DFT results

DFT-r2SCAN gives the (In_Si + Si_i) complex in Si-I a binding energy (positive if they attract) (In_Si(-1) + Si_i(+2) → In_Si–Si_i(+1)) of 1.30 eV and a binding energy (positive if they attract) (In_Si(-1) + Si_i(+1) → In_Si–Si_i(0)) of 0.92 eV.
r2SCAN with HSE06 band edges predicts that the point defect N_i in ordered Ga0.25Al0.75N [P-43m] (remark: further charges may be stable) has an emission width at 300 K (hole capture at charge 0) of 0.78 eV.